Simulation summary

## trigonal Sn3Ge2Si7 (P3m1, no. 156), Al incorporated on the Si sublattice (site 7 of 7), 1/21 substitution
r²SCAN results
energy of substitution: 0.54 eV

## tetragonal Ti2Pd9Ge (P4/mmm, no. 123), Zn incorporated on the Pd sublattice (site 3 of 4), 1/36 substitution
r²SCAN results
energy of substitution: 0.20 eV

## stannite Cu2CdSiTe4, Pd incorporated on the Cu sublattice, 1/8 substitution
HSE06 results
remark: doubtful: it includes the strain energy of another functional's geometry
energy of substitution: 0.56 eV

## trigonal MgZn5S3Te3 (P3m1, no. 156), P incorporated on the S sublattice (next to 4 Zn), 1/9 substitution
PET-OMAD-S+D3(BJ) (machine-learned potential) results
energy of substitution: 1.76 eV

## tetragonal BeHgS2 (P-4m2, no. 115), Al incorporated on the Hg sublattice, 1/8 substitution
LDA results
remark: doubtful: it includes the strain energy of another functional's geometry
energy of substitution: -0.81 eV

## monoclinic ZrTiTe4 (P2/m, no. 10), Sn incorporated on the Te sublattice (next to 1 Ti and 2 Zr), 1/16 substitution
LDA results
remark: doubtful: it includes the strain energy of another functional's geometry
energy of substitution: 1.58 eV

## orthorhombic Ti4BN2 (Cmcm, no. 63), As incorporated on the N sublattice, 1/12 substitution
TM results
remark: doubtful: it includes the strain energy of another functional's geometry
energy of substitution: 4.97 eV

## CoPtSe4, Ga incorporated on the Co sublattice in a sheet, 1/6 substitution
HSE06 results
energy of substitution: -0.10 eV

## Na2BeGeSe4 (I-4), Al substituting for Ge, 1 in 4
PBEsol+D3(BJ) results
remark: doubtful: it includes the strain energy of another functional's geometry
energy of substitution: -0.32 eV

## tetragonal CdHg3Te4 (P-4m2, no. 115), Ga incorporated on the Hg sublattice (site 2 of 2), 1/12 substitution
HSE06 results
energy of substitution: 0.39 eV

## tetragonal Cu2PdGeSe4 (I-42m, no. 121), As incorporated on the Se sublattice, 1/16 substitution
SevenNet-l3i5 (machine-learned potential) results
energy of substitution: 0.63 eV

## orthorhombic NbW2MoS8 (Imm2, no. 44), Bi incorporated on the W sublattice, 1/4 substitution
r²SCAN+SOC results
remark: doubtful: it includes the strain energy of another functional's geometry
energy of substitution: 5.93 eV

## Fe6CoPt (Pmmm), Au substituting for Pt, 1 in 4
r²SCAN results
energy of substitution: 1.39 eV

## MgHg3Zn2Te6 (P3m1), Al substituting for Hg (site 1 of 3), 1 in 9
PET-OMAD-S+D3(BJ) (machine-learned potential) results
energy of substitution: -0.55 eV

## monoclinic Ga2AlAs3 (Cc, no. 9), C incorporated on the As sublattice (site 3 of 3), 1/24 substitution
r²SCAN results
energy of substitution: 2.63 eV

## layered perovskite potassium tetrafluorozincate, Cl incorporated on the F sublattice (6-fold site), 1/20 substitution
r²SCAN+D3(BJ)-ATM results
energy of substitution: 2.63 eV

## tetragonal Ta3B2 (P4/mbm, no. 127), Sc incorporated on the Ta sublattice (12-fold site), 1/18 substitution
BLYP results
remark: doubtful: it includes the strain energy of another functional's geometry
energy of substitution: 0.90 eV

## orthorhombic HfZr2Ti5N4 (Pmm2, no. 25), Sn incorporated on the Ti sublattice (site 4 of 4), 1/15 substitution
HSE06 results
remark: doubtful: it includes the strain energy of another functional's geometry
energy of substitution: 3.56 eV

## Y2GeCl2, S substituting for Cl in a sheet, 1 in 14
HSE06 results
energy of substitution: 0.92 eV

## tetragonal Zr4PtCu (P4/mmm, no. 123), Au incorporated on the Pt sublattice, 1/4 substitution
HSE06 results
energy of substitution: 1.23 eV

## BaAg2SiSe2Te2 (C2), As substituting for Se, 1 in 8
HSE06 results
remark: doubtful: it includes the strain energy of another functional's geometry
energy of substitution: 1.63 eV

## chalcopyrite magnesium germanium arsenide, In incorporated on the Ge sublattice, 1/8 substitution
vdW-DF3-opt1 results
energy of substitution: 0.43 eV

## orthorhombic Au13Ag3 (Amm2, no. 38), Li incorporated on the Ag sublattice (next to 2 Ag and 10 Au), 1/6 substitution
PET-OMat-S (machine-learned potential) results
energy of substitution: -1.22 eV

## rock salt scandium monoselenide (Fm-3m, no. 225), C incorporated on the Se sublattice, 1/16 substitution
PBEsol results
energy of substitution: 1.36 eV